Formula & Space group & Case & Method & Remark & Density of states within about 0.2 eV of the Fermi level [states/eV per atom] \\
\hline
YNi4ZnSn2 & R-3m & (11-20) surface, 4.2 Å film & HISS & - & 0.558 \\
InZnLaCa(110) surface & F$\bar{4}$3m & 10.7 Å thick film & DFT-r2SCAN & doubtful & 0.626 \\
BiPt$_2$Y$_2$ & P4/mbm & - & BEEF-vdW & doubtful & 0.418 \\
Pt$_5$Ru$_3$(110) surface & P4/mmm & 3.8 Å thick film & DFT-HSE06 & doubtful & 0.724 \\
V9Ir & C2/m & (100) surface, 12.0 Å film & HLE17 & - & 1.319 \\
Hf2FeIn & P4/mmm & (110) surface, 10.7 Å film & DFT-r2SCAN & - & 0.683 \\
Zr2CoNi & P21/m & (010) surface, 6.0 Å film & DFT-PBEsol & - & 0.812 \\
Ga$_4$CuY$_5$(101) surface & P4/mmm & 3.4 Å thick film & DFT-r2SCAN & - & 1.000 \\